Calculated properties

bare tungsten(110), dichlorobis(cyclopentadienyl)hafnium adsorbed on a full inhibitor layer of aniline (bound by aniline → C6H6N* + ½ H2; 2.0 per nm²), 1.48 nm² surface unit cell; r2SCAN+rVV10; minimum Cl(molecule)–W(surface) distance: 2.63 Å; height of the precursor's Hf relative to the undisturbed layer's topmost non-H atom: 2.5 Å; Q_Bader(adsorbate): -0.21 e